Simulation summary

crystal & space group & system & theory & remark & ⁹¹Zr isotropic hyperfine coupling constant [MHz] \\
\hline
monoclinic ZrO$_2$ & P2$_1$/c & Hf–C defect pair (Hf$_{Zr}$–C$_{O}$), charge +3, spin 1/2, on the O site with 3 Zr at a mean 2.09 Å, about C1 symmetry, nucleus: Zr with 6 O at 2.06 to 2.21 Å and 1 C at 2.33 Å, 2.33 Å from the atom with the most spin & DD-PBE0 on HSE06 geometries & the isotropic part is numerically unsure by about 3 MHz; the isotropic part lacks core polarization & 0.70 \\
HfZrO4 & Pc & Ta on Hf's site next to Y on Zr's site, polar orthorhombic phase, Hf and Zr in alternate (001) planes, charge -1, spin 1/2, about C1 symmetry, nucleus: Zr with 7 O at 2.05 to 2.25 Å, 3.46 Å from the atom with the most spin & DD-PBE0 on HSE06 geometries & hardly checked against measurements for such a metal; the isotropic part is numerically unsure by about 3 MHz; the isotropic part lacks core polarization & -9.32 \\